Calculated properties

Formula & Symmetry & Theory & Result & experimental value \\
\hline
MoO(PO$_{4}$) & P$\bar{1}$, triclinic & r2SCAN+U & energy above the ground-state hull 12 meV atom⁻¹; density 3.84 g cm⁻³ & MoO(PO4) (P4/n): density 4.19 g/cm³ (single crystal, X-ray density, X-ray diffraction) \\
YVRh$_{2}$Sb$_{2}$ & Pmn2$_{1}$, orthorhombic & r2SCAN + spin-orbit coupling & valence-band spin splitting Δ$_{v}$ 0.00 meV; valence-band spin-splitting coefficient α 0.15 eV Å; conduction-band spin splitting 19 meV & - \\